DFT results

| compound | symmetry | method | result | observed |
|---|---|---|---|---|
| Ba2AuScO4 | P4/mmm | r2SCAN shifted to the HSE06 gap | refractive index at 589 nm (across c) 2.13; refractive index at 589 nm (along c) 2.25 | - |
| C11H13BrN2O2 | #4 | r2SCAN+rVV10 shifted to the HSE06 gap | refractive index at 589 nm (along c) 1.68; refractive index at 589 nm (along b) 1.80; refractive index at 589 nm (perpendicular to the bc plane) 1.95 | - |
| NiTeO4 | #14 | r2SCAN+U shifted to the HSE06 gap | refractive index at 589 nm (at 20° from c) 2.09; refractive index at 589 nm (along b) 2.12; refractive index at 589 nm (at 43° from a) 2.20 | - |
| AcP3N6 | #72 | r2SCAN shifted to the HSE06 gap | refractive index at 589 nm (along a) 2.02; refractive index at 589 nm (along b) 2.19; refractive index at 589 nm (along c) 2.09 | - |
| CsLuFeO3 | #63 | r2SCAN+U shifted to the HSE06 gap | refractive index at 589 nm (along a) 2.05; refractive index at 589 nm (along b) 1.87; refractive index at 589 nm (along c) 2.04 | - |
| KLaO2 | #194 | r2SCAN shifted to the HSE06 gap | refractive index at 589 nm (across c) 1.90; refractive index at 589 nm (along c) 1.80 | - |
| Cs2CaThTe4 | #10 | r2SCAN+rVV10 shifted to the HSE06 gap | refractive index at 589 nm (at 33° from c) 2.55; refractive index at 589 nm (at 16° from a) 2.73; refractive index at 589 nm (along b) 2.74 | - |
| Ca2SeBr2 | #164 | r2SCAN+rVV10 shifted to the HSE06 gap | refractive index at 589 nm (across c) 2.00; refractive index at 589 nm (along c) 1.97 | - |
| C12H8Ag3N3O7 | #2 | r2SCAN+rVV10 shifted to the HSE06 gap | refractive index at 589 nm (at 11° from b) 1.81; refractive index at 589 nm (at 22° from a) 1.93; refractive index at 589 nm (at 41° from c) 1.98 | - |
| Rb2NpF7 | #15 | r2SCAN shifted to the HSE06 gap | refractive index at 589 nm (at 11° from c) 1.58; refractive index at 589 nm (along b) 1.62; refractive index at 589 nm (at 24° from a) 1.64 | - |
| C16H18N2O3S | P-1 | r2SCAN+rVV10 shifted to the HSE06 gap | refractive index at 589 nm (at 11° from a) 1.59; refractive index at 589 nm (at 14° from b) 1.90; refractive index at 589 nm (at 21° from c) 1.96 | - |
| Ca2Nb2O7 | #12 | r2SCAN shifted to the HSE06 gap | refractive index at 589 nm (at 3° from a) 1.86; refractive index at 589 nm (nearly perpendicular to the ab plane) 1.88; refractive index at 589 nm (along b) 1.91 | Ca2Nb2O7 (phase not stated): refractive index = 2.16 (single crystal, middle principal value) |
| Na2NiCrF7 | Imma | r2SCAN+U shifted to the HSE06 gap | refractive index at 589 nm (along a) 1.49; refractive index at 589 nm (along b) 1.48; refractive index at 589 nm (along c) 1.47 | - |
| C12H14O16Zn3 | #2 | r2SCAN+rVV10 shifted to the HSE06 gap | refractive index at 589 nm (at 39° from a) 1.55; refractive index at 589 nm (at 41° from c) 1.64; refractive index at 589 nm (at 40° from b) 1.71 | - |
| Cs2ZnTe2 | #72 | r2SCAN+rVV10 shifted to the HSE06 gap | refractive index at 589 nm (along a) 2.28; refractive index at 589 nm (along b) 2.30; refractive index at 589 nm (along c) 2.42 | - |
| NpI4Cl | I4/m | r2SCAN+rVV10 shifted to the HSE06 gap | refractive index at 589 nm (across c) 2.13; refractive index at 589 nm (along c) 2.06 | - |
| Bi3SbS6 | #36 | r2SCAN+rVV10 shifted to the HSE06 gap | refractive index at 589 nm (along a) 4.07; refractive index at 589 nm (along b) 4.39; refractive index at 589 nm (along c) 4.93 | - |
| RbBiBe2Cl8 | #148 | r2SCAN+rVV10 shifted to the HSE06 gap | refractive index at 589 nm (across c) 1.92; refractive index at 589 nm (along c) 1.94 | - |
| K2CaH3F | #71 | r2SCAN shifted to the HSE06 gap | refractive index at 589 nm (along a) 1.62; refractive index at 589 nm (along b) 1.59; refractive index at 589 nm (along c) 1.60 | - |
| β-RbNdMo2O8 | - | r2SCAN shifted to the HSE06 gap | refractive index at 589 nm (along a) 1.96; refractive index at 589 nm (along b) 1.96; refractive index at 589 nm (along c) 1.94 | - |
| I-Cu2WS4 | I-42m | r2SCAN+rVV10 shifted to the HSE06 gap | refractive index at 589 nm (across c) 3.04; refractive index at 589 nm (along c) 2.68 | - |
| ZnSiF6·6H2O | R-3 | r2SCAN+rVV10 shifted to the HSE06 gap | refractive index at 589 nm (across c) 1.41; refractive index at 589 nm (along c) 1.42 | refractive index = 1.3824 (at 589 nm, in the basal plane, 298 K), refractive index = 1.3956 (trigonal, I6_1 type, at 589 nm, along c) |
| AgSeO4 | #15 | r2SCAN shifted to the HSE06 gap | refractive index at 589 nm (along b) 1.89; refractive index at 589 nm (at 34° from a) 2.10; refractive index at 589 nm (at 28° from c) 2.20 | - |
| C7H6S5 | #2 | r2SCAN+rVV10 shifted to the HSE06 gap | refractive index at 589 nm (at 36° from b) 2.19; refractive index at 589 nm (at 5° from a) 2.27; refractive index at 589 nm (at 31° from c) 3.22 | - |
| Rb2WBr6 | #12 | r2SCAN+U+rVV10 shifted to the HSE06 gap | refractive index at 589 nm (at 20° from a) 2.28; refractive index at 589 nm (along b) 2.36; refractive index at 589 nm (at 15° from c) 2.48 | - |
| C13H9Cu2N3O4 | #7 | r2SCAN+rVV10 shifted to the HSE06 gap | refractive index at 589 nm (at 36° from a) 1.84; refractive index at 589 nm (along b) 1.97; refractive index at 589 nm (at 20° from c) 2.03 | - |
| RbPO3 | #14 | r2SCAN shifted to the HSE06 gap | refractive index at 589 nm (along b) 1.50; refractive index at 589 nm (at 39° from c) 1.51; refractive index at 589 nm (at 13° from a) 1.53 | - |
| Ra2PoO4 | #139 | r2SCAN shifted to the HSE06 gap | refractive index at 589 nm (across c) 2.32; refractive index at 589 nm (along c) 2.36 | - |
| C15H11BrF3NO2S | #4 | r2SCAN+rVV10 shifted to the HSE06 gap | refractive index at 589 nm (perpendicular to the bc plane) 1.69; refractive index at 589 nm (along b) 1.71; refractive index at 589 nm (along c) 1.87 | - |
| GaSi3C3N | Pm | r2SCAN shifted to the HSE06 gap | refractive index at 589 nm (along b) 2.48; refractive index at 589 nm (along c) 2.48; refractive index at 589 nm (along a) 2.54 | - |
| CsNi(CN)2Cl | #139 | r2SCAN shifted to the HSE06 gap | refractive index at 589 nm (across c) 1.80; refractive index at 589 nm (along c) 1.78 | - |
| C12H8F12I2N2 | P-1 | r2SCAN+rVV10 shifted to the HSE06 gap | refractive index at 589 nm (at 30° from b) 1.55; refractive index at 589 nm (at 37° from c) 1.57; refractive index at 589 nm (at 49° from a) 1.79 | - |